{"formula": "In2NAs", "sg": "P3m1, No. 156", "xc": "DFT-PBEsol", "V/N [Å3/atom]": 21.4}
{"formula": "Fe5Sn", "sg": "P-3m1, No. 164", "xc": "DFT-HSE06", "mean density of states in a window of roughly ±0.2 eV centred on E_F [states/eV per atom]": 0.191, "spin polarisation in the vicinity of the Fermi level [%]": 14.56, "maximum site-projected spin moment [μ_B]": 2.944}
{"formula": "ordered V3Te0.5Se0.5", "sg": "P3, No. 143", "case": "at 12 GPa", "xc": "DFT-r2SCAN", "lattice constant a [Å]": 6.663, "cell length c [Å]": 8.155, "crystal density [g/cm^3]": 8.139, "mean nearest-neighbour distance [Å]": 2.411, "shortest V–neighbor distance in the first coordination shell [Å]": 2.328, "longest V–neighbour distance in the first coordination sphere [Å]": 3.007}
{"formula": "RuCoNiCu2Al5", "sg": "Amm2, No. 38", "case": "-1.2% strain applied along the [001] axis", "xc": "DFT-PBEsol", "net spin moment [μB per atom]": 0.01}
{"formula": "Nb7Ni", "sg": "R-3m, No. 166", "case": "-1% strain applied along the [11-20] axis", "xc": "DFT-r2SCAN", "mean density of states in a window of roughly ±0.4 eV centred on E_F [states/eV per atom]": 0.950, "E_strain [meV per atom]": 0.651, "uniaxial stress (tension positive) [GPa]": -1.248}
{"formula": "Cu2CdO4", "sg": "I41/a, No. 88", "case": "ε_biax = +3% in the (001) plane", "xc": "DFT-HSE06", "out-of-plane strain normal to (001) [%]": -2.399}
{"formula": "CuSnSb2", "sg": "I-42d, No. 122", "case": "ε_biax = +0.75% in the (001) plane", "xc": "DFT-HSE06", "calculated electronic band gap [eV]": 0.00}
{"formula": "Hf3Ta3In2", "sg": "I4mm, No. 107", "xc": "DFT-PBEsol", "single-crystal elastic constant C33 [GPa]": 158.2, "single-crystal elastic constant C44 [GPa]": 90.86, "Poisson's ratio from the Hill-averaged bulk and shear moduli": 0.303, "polycrystalline longitudinal sound velocity [km/s]": 3.943, "transverse elastic wave velocity in the polycrystal [km/s]": 2.096, "Debye temperature Θ_D from the average sound velocity [K]": 258.0}
{"formula": "Fe4CoIn2", "sg": "R-3m, No. 166", "xc": "DFT-PBEsol", "ΔE_f [eV per atom]": 0.12}
{"formula": "Co2Cu2Ni", "sg": "P-1, No. 2", "xc": "DFT-r2SCAN", "mean density of states in a window of roughly ±0.4 eV centred on E_F [states/eV per atom]": 0.725, "spin polarisation in the vicinity of the Fermi level [%]": -61.57, "maximum site-projected spin moment [μ_B]": 1.997}
{"formula": "HfSiGe2O8", "sg": "C2/m, No. 12", "xc": "DFT-PBEsol", "transverse elastic wave velocity in the polycrystal [km/s]": 4.397, "Debye temperature Θ_D from the average sound velocity [K]": 683.0}
{"formula": "RuCu3Ga5", "sg": "I-4m2, No. 119", "case": "at 5 GPa", "xc": "TPSS", "remark": "doubtful", "mean density of states in a window of roughly ±0.2 eV centred on E_F [states/eV per atom]": 0.423}